DFT results

| Compound | Space group | Case | Functional | Volume per atom [Å³/atom] |
|---|---|---|---|---|
| LaScGa2 | P4/mmm | - | optB88-vdW | 22.7 |
| ScZrCu2Ga2 | #187 | - | r2SCAN | 16.5 |
| BaVN3 | #63 | at 8 GPa | N12 | 14.2 |
| YGa2AlAs4 | #121 | - | r2SCAN | 25.5 |
| Pb3Ge4S3Se4 | R3m | - | PBEsol | 23.2 |
| Zr4CN | Cmmm | -1% biaxial strain in the (010) plane | optB86b-vdW | 16.2 |
| Ti2Bi | #139 | (100)-plane biaxial strain: +2% | PBEsol | 19.8 |
| ordered Fr3SeI0.5Br0.5 | #187 | (0001)-plane biaxial strain: +1% | PET-MAD-S 1.6 (machine-learned potential) | 60.7 |